Calculated properties

Compound & Symmetry & Case & Method & Shear modulus (VRH average) [GPa] & Hill Young's modulus E$_{H}$ [GPa] & Elastic constant C$_{11}$ [GPa] & Elastic constant C$_{12}$ [GPa] & Elastic constant C$_{13}$ [GPa] & Elastic constant C$_{33}$ [GPa] \\
\hline
Ga$_{2}$PSb & P-4m2, #115 & lattice fixed to that of Ga$_{2}$AsSb & PBEsol & 36.11 & 86.57 & 99.75 & 12.89 & 30.09 & 85.40 \\